Simulation summary

Formula  Space group  Functional  Result
potassium neptunium oxide (KNp$_4$O$_{12}$)  C2/m  r2SCAN+U  n(O 2p) per atom summed over filled states 4.5; barycentre of the filled part of the O 2p band referenced to the valence band edge E$_v$ -2.70 eV
zirconium telluride (Zr$_5$Te$_8$)  C2/m  r2SCAN+rVV10  n(Zr 4d) per atom summed over filled states 3.0; occupied Zr 4d band center relative to the Fermi level -2.91 eV; n(Te 5s) per atom summed over filled states 1.8; occupied Te 5s band center relative to the Fermi level -11.76 eV; n(Te 5p) per atom summed over filled states 4.4; occupied Te 5p band center relative to the Fermi level -3.40 eV
gallium aluminum chromium selenide (Ga$_2$AlCrSe$_6$)  C2/c  r²SCAN  n(Ga 4s) per atom summed over filled states 1.0; barycentre of the filled part of the Ga 4s band referenced to the valence band edge E$_v$ -7.66 eV; n(Ga 4p) per atom summed over filled states 1.7; n(Al 3p) per atom summed over filled states 1.8; n(Cr 3d) per atom summed over filled states 4.7; barycentre of the filled part of the Cr 3d band referenced to the valence band edge E$_v$ -2.38 eV
C$_{12}$H$_{22}$O$_4$  P$\bar{1}$  r2SCAN+rVV10  n(C 2p) per atom summed over filled states 2.8; barycentre of the filled part of the C 2p band referenced to the valence band edge E$_v$ -4.60 eV; n(H 1s) per atom summed over filled states 0.7; barycentre of the filled part of the H 1s band referenced to the valence band edge E$_v$ -4.53 eV; n(O 2p) per atom summed over filled states 4.4; barycentre of the filled part of the O 2p band referenced to the valence band edge E$_v$ -3.29 eV
Ta-Ga compound Ta$_2$Ga$_5$  P4/mbm  r²SCAN  n(Ta 5d) per atom summed over filled states 4.2; occupied Ta 5d band center relative to the Fermi level -2.81 eV; n(Ga 4s) per atom summed over filled states 1.0; occupied Ga 4s band center relative to the Fermi level -7.06 eV; n(Ga 4p) per atom summed over filled states 2.1; occupied Ga 4p band center relative to the Fermi level -3.94 eV
La-Zn-In compound La$_3$Zn$_2$In$_3$  Immm  r²SCAN  n(La 5d) per atom summed over filled states 2.4; occupied La 5d band center relative to the Fermi level -1.96 eV; n(La 4f) per atom summed over filled states 0.2; occupied La 4f band center relative to the Fermi level -1.10 eV; n(Zn 3d) per atom summed over filled states 9.9; occupied Zn 3d band center relative to the Fermi level -7.54 eV
Cr$_3$Se$_2$S$_2$  C2/m  r²SCAN  n(Cr 3d) per atom summed over filled states 4.7; occupied Cr 3d band center relative to the Fermi level -2.88 eV; n(Se 4p) per atom summed over filled states 4.6; occupied Se 4p band center relative to the Fermi level -3.77 eV; n(S 3p) per atom summed over filled states 4.8; occupied S 3p band center relative to the Fermi level -4.47 eV
ordered Mg$_{0.75}$Hg$_{0.25}$Te  P$\bar{4}$3m  r2SCAN+rVV10  n(Hg 5d) per atom summed over filled states 10; barycentre of the filled part of the Hg 5d band referenced to the valence band edge E$_v$ -6.25 eV; n(Te 5s) per atom summed over filled states 1.9; barycentre of the filled part of the Te 5s band referenced to the valence band edge E$_v$ -10.29 eV; n(Te 5p) per atom summed over filled states 5.2; barycentre of the filled part of the Te 5p band referenced to the valence band edge E$_v$ -1.61 eV